{"compound": "alpha-quartz SiO2", "space_group": "P3221", "system": "F on O's site next to Sn on Si's site, net spin 0 μB at charge +1 and 1 μB at charge 0, in a metastable form at charge +1", "method": "HISS", "remark": "it has rearranged away from the named sites; one vibration describes it poorly; such barriers missed their lab check, and real ones can be far lower", "classical activation energy for electron capture at charge +1, from the CC diagram [eV]": 1.71, "Marcus barrier for electron capture in charge state +1 [eV]": 0.55, "classical h⁺ capture barrier (CCD curve crossing, q_initial = 0) [eV]": 1.97, "Marcus barrier height for hole trapping at the defect with charge 0 [eV]": 0.62}
{"compound": "the reaction Ti(N(CH3)2)3(Cp)* → Ti(N(CH3)2)3* + (Cp)* on N/Ti-terminated TiN(100)", "method": "rev-vdW-DF2", "remark": "this method puts whole depositions too far uphill", "reaction energy relative to isolated adsorbed species, without coadsorbate interactions [eV]": -1.30}
{"compound": "elementary step CH3CH(CH3)OH* → CH3CH(CH2)OH* + H* on Cl-covered Rh(111) with 6.0 preadsorbed Cl atoms per nm²", "system": "1.01 nm² cell", "method": "optB88-vdW//rev-vdW-DF2", "remark": "the same calculation in rev-vdW-DF2 missed its lab check on clean surfaces' barriers", "activation energy (Ea) relative to the adsorbed reactant state [eV]": 0.94, "change in transition-state energy from the clean surface, with both energies relative to the gas [eV]": 0.04}
{"compound": "a single Sb adatom on Si(111), with one Cl on each top Si atom", "method": "HSE06//r2SCAN+rVV10", "remark": "the same calculation in r2SCAN+rVV10 missed its lab check on barriers; a barrier under about 0.01 eV isn't resolved; the adatom is metastable, as it's lower once it enters or rearranges the surface", "lowest-barrier direction's hop activation energy [eV]": 0.004}
{"compound": "amorphous In-Ga-Zn-O (In:Ga:Zn = 3:2:1)", "system": "O atom (bonded to 2 In and 1 Zn; 3.47 Å from the defect) at interstitial H (charge -1; as a hydroxyl; nearest metals Ga at 2.3 Å, In at 2.3 Å, In at 2.6 Å, In at 2.9 Å and Ga at 2.9 Å)", "method": "r²SCAN", "remark": "such values missed their lab check; a learned potential made the glass; it may ionize in a larger cell; metals trap two of the electrons, and in HSE06 such forms are almost never as stable as charge +1", "¹⁷O quadrupolar coupling constant C_Q [MHz]": 4.13, "EFG asymmetry parameter η": 0.32}
{"compound": "clean tantalum (110) surface", "system": "reaction BCl3 → BCl2* + Cl* (dissociative adsorption), 1.23 nm² cell", "method": "rev-vdW-DF2//r2SCAN+rVV10", "remark": "not checked against measurements", "precursor-state adsorption energy before reaction (negative = bound) [eV]": -2.18, "energy change on going from the separated reactants to the product [eV]": -3.37, "energy change from the separated reactants to the product, at the best site located [eV]": -3.57}
{"compound": "amorphous In-Ga-Zn-O (In:Ga:Zn = 3:1:2)", "system": "O atom (bonded to 1 In and 2 Zn; 2.51 Å from the defect) at interstitial H (charge -1; as H on metal; nearest metals Ga at 1.7 Å, In at 1.9 Å, In at 2.3 Å, Zn at 3.2 Å and Ga at 3.5 Å)", "method": "HSE06 on r2SCAN geometries", "remark": "such values missed their lab check; a learned potential made the glass; usually not the lowest form at this charge", "¹⁷O quadrupolar coupling constant C_Q [MHz]": 4.52}
{"compound": "In2O3(111) (bixbyite, hydroxylated, bridging OH: 3.4 nm⁻²)", "system": "Cl atom (in AlCl2; bonded to Al) of the adsorbed product of the step O-H* + AlCl3 → O-AlCl2* + HCl, coverage 0.56 per nm²", "method": "HSE06 ΔSCF on r2SCAN+rVV10 geometries", "remark": "its lab check passed, but had no case like this; the product may have lower forms", "binding energy Eb of the chlorine 2p3/2 level with respect to the vacuum level of the surface without adsorbates (calibrated to one measured line) [eV]": 203.21}
{"compound": "hydroxylated (0001) surface of wurtzite ZnO with 5.6 bridging OH groups per nm²", "system": "surface Zn atom (bonded to 4 O; 1.2 Å below the adsorbate-free surface's top heavy atom; one of 3 alike) beside the adsorbed product of the step O-H* + InMe2(dmp) → O-InMe(dmp)* + CH4 (dmp = 3-dimethylaminopropyl), coverage 0.92 per nm²", "method": "HSE06 ΔSCF on r2SCAN+rVV10 geometries", "remark": "its lab check passed, but had no case like this; the slab has an unscreened polarization field; the slab's own field lowers the top's lines by roughly 0.2 eV against the substrate's; the product may have lower forms", "ΔBE(Zn 2p3/2) vs. the substrate peak [eV]": 0.69}
{"compound": "vacuum-separated ZrO2 (010) slab containing 6 cation planes and constructed from the non-centrosymmetric orthorhombic structure (space group Pca2_1)", "system": "polar axis c, with 2 H2O taken up on each face per 27 Å² cell", "method": "one-shot HSE06 on r2SCAN+rVV10 orbitals and geometries", "remark": "the same calculation in r2SCAN+rVV10 missed its lab check; the bare film is only metastable", "binding energy per adsorbed H2O relative to the pristine film (negative for favorable binding) [eV]": -1.506}
{"compound": "bare β-Ga2O3(010)", "system": "C atom (in C5H7O2; bonded to 3 H and C; one of 2 alike) of reacted acetylacetone (enol) (split into C5H7O2 (on Ga) and H (on O)), coverage 0.73 per nm²", "method": "r2SCAN ΔSCF on r2SCAN+rVV10 geometries", "remark": "not checked against measurements; the surface is metastable, as it has a lower form; other products may be lower", "C 1s binding energy shift referenced to gas-phase 2,4-pentanedione (C bonded to 3 H and C), mean over 2 such atoms [eV]": 0.03, "initial-state part of the C 1s shift (relative to C bonded to 3 H and C in gaseous Hacac, a mean over 2 such atoms) [eV]": 1.18, "final-state (screening) part of the C 1s shift (relative to C bonded to 3 H and C in gaseous Hacac, a mean over 2 such atoms) [eV]": -1.15}
{"compound": "a-InGaO (In:Ga = 1:5)", "system": "Ga atom (bonded to 5 O; 3.54 Å from the defect) at an O vacancy (charge +2; the missing O was bonded to 1 In and 2 Ga; nearest metals In at 2.3 Å, Ga at 2.5 Å, Ga at 2.9 Å, Ga at 3.1 Å and Ga at 3.3 Å)", "method": "LAK on r2SCAN geometries", "remark": "such values missed their lab check; a learned potential made the glass; includes a lasting rearrangement of the glass", "⁷¹Ga C_Q [MHz]": 7.1}
{"compound": "V_O defect in amorphous Sn-Zn oxide, Sn/Zn = 2/1", "system": "12 sampled sites that can trap electrons, Fermi level at the conduction band minimum", "method": "HISS", "remark": "a learned potential made the glass; not checked against measurements", "site fraction with stable q = +2 [%]": 58, "site fraction with stable q = 0 [%]": 42}
{"compound": "polar orthorhombic (Pca21) ZrO2 with Sc on 12.5% of the cation sites and W on 6.25% of the cation sites", "system": "stress-free, one quasi-random Zr26Sc4W2O64 cell, uniform polarization reversal with oxygen crossing the cation planes, through Pbcm", "method": "r2SCAN+rVV10", "remark": "not checked against measurements", "barrier height for polarization switching [meV per formula unit]": 143.6, "ΔE between final and initial polarization states, E_final − E_initial, with dopants kept on their original sites [meV per formula unit]": -0.6, "Ps = ΔP/2 along the c axis [μC/cm²]": 70.3}
{"compound": "loss of one H atom from adsorbed CH3CHCH2 to the Si/Ti-terminated Ti5Si3(0001) surface, leaving CH3CCH2* and H*", "method": "optB88-vdW//rev-vdW-DF2", "remark": "the same calculation in rev-vdW-DF2 missed its lab check; the program warned about an electronic state", "activation energy (Ea) relative to the adsorbed reactant state [eV]": 0.77, "TS energy vs. gas-phase reactant [eV]": -1.05}
{"compound": "amorphous In-Ga-Zn-O (In:Ga:Zn = 5:1:6)", "system": "O atom (bonded to 2 In and 2 Zn; to 1 In and 3 Zn without the defect; 2.58 Å from the defect) at an O vacancy holding one H (charge +1; as H on metal; the missing O was bonded to 1 In and 2 Zn; nearest metals Zn at 1.9 Å, Zn at 2.0 Å, In at 2.3 Å, Zn at 2.8 Å and Zn at 3.1 Å)", "method": "HSE06 on r2SCAN geometries", "remark": "such values missed their lab check; a learned potential made the glass; includes a lasting rearrangement of the glass", "¹⁷O quadrupolar coupling constant C_Q [MHz]": 1.46}